[r2SCAN] hexagonal Mg2PtSi (P6_3/mmc, No. 194), neutral missing Pt atom (v(Pt)), Pt-rich (remark: ends as another defect, in which one Si atom has moved into the empty site): change in total magnetization = 0.0 μB
[r2SCAN] hexagonal HfZr5 (P6/mmm, No. 191), neutral missing Hf atom (v(Hf)), Hf-rich (remark: ends as Zr on Hf's site beside a vacancy of Zr): change in total magnetization = 0.0 μB
[r2SCAN] famatinite Cu3SbS4 (I-42m, No. 121), neutral missing Sb atom (v(Sb)), Sb-rich (remark: ends as Cu on Sb's site beside a vacancy of Cu): change in total magnetization = 0.0 μB
[r2SCAN] fluor-topaz (Al2SiO4F2), neutral missing Si atom (v(Si)), Si-rich: change in total magnetization = 2 μB
[r2SCAN] cubic Cu6ZnO8 (Fm-3m, No. 225), neutral missing Zn atom (v(Zn)), Zn-rich (remark: ends as Cu on Zn's site beside a vacancy of Cu): change in total magnetization = -0.4 μB
[r2SCAN] B2 NiAl, neutral missing Al atom (v(Al)), Al-rich (remark: ends as Ni on Al's site beside a vacancy of Ni): change in total magnetization = 0.0 μB
[r2SCAN] Cu2Sb-type MnAlGe (P4/nmm), neutral Ge vacancy, Ge-rich (remark: ends as Al on Ge's site beside a vacancy of Al): change in total magnetization = -1.5 μB
[r2SCAN] Heusler ScPt2In, neutral missing In atom (v(In)), In-rich (remark: ends as Pt on In's site beside a vacancy of Pt): change in total magnetization = 0.0 μB
[r2SCAN] monoclinic CoTi4S8 (C2/m, No. 12), neutral missing Ti atom (v(Ti)), site 4h at 0 0.26 0.5, Ti-rich (remark: ends as Co on Ti's site, 4.5 Å from a vacancy of Co): change in total magnetization = -0.9 μB
[r2SCAN] tetragonal Ag2ZnSiO4 (I-4, No. 82), neutral missing Si atom (v(Si)), Si-rich (remark: ends as Ag on Si's site, 4.1 Å from a vacancy of Ag): change in total magnetization = 2 μB
[r2SCAN] monoclinic Bi4Ti3O12, neutral missing Ti atom (v(Ti)), site 2a at 0.83 0.25 0.49, Ti-rich: change in total magnetization = 2 μB
[r2SCAN] rhombohedral Co2NiIrAl4 (R-3m, No. 166), neutral missing Ir atom (v(Ir)), Ir-rich (remark: ends as Co on Ir's site beside a vacancy of Co): change in total magnetization = 2.1 μB
[r2SCAN] tetragonal SrCa2LaPt (P4/mmm, No. 123), neutral missing La atom (v(La)), La-rich (remark: ends as Sr on La's site beside a vacancy of Sr): change in total magnetization = 0.2 μB
[r2SCAN] rhombohedral ZnAlAsSe (R3m, No. 160), neutral missing Al atom (v(Al)), Al-rich: change in total magnetization = 1 μB
[r2SCAN] Hf2Ti2C3 (C2/m), neutral Hf vacancy, Hf-rich (remark: ends as Ti on Hf's site beside a vacancy of Ti): change in total magnetization = 0.0 μB
[r2SCAN] YSc4Al5 (P4/mmm), neutral Y vacancy, Y-rich (remark: ends as Sc on Y's site beside a vacancy of Sc): change in total magnetization = 0.0 μB
[r2SCAN] hexagonal Y3Mg3PdGa2 (P-62m, No. 189), neutral missing Mg atom (v(Mg)), Mg-rich (remark: ends as Ga on Mg's site beside a vacancy of Ga): change in total magnetization = 0.0 μB
[r2SCAN] hexagonal LaPd2In (P6_3/mmc, No. 194), neutral missing In atom (v(In)), In-rich (remark: ends as Pd on In's site beside a vacancy of Pd): change in total magnetization = 0.0 μB
[r2SCAN] tetragonal Zr2Au (I4/mmm, No. 139), neutral missing Zr atom (v(Zr)), Zr-rich (remark: ends as Au on Zr's site beside a vacancy of Au): change in total magnetization = 0.0 μB
[r2SCAN] monoclinic Ni3PtSi4 (P2_1/m, No. 11), neutral missing Pt atom (v(Pt)), Pt-rich (remark: ends as Ni on Pt's site, 4.4 Å from a vacancy of Ni): change in total magnetization = 0.0 μB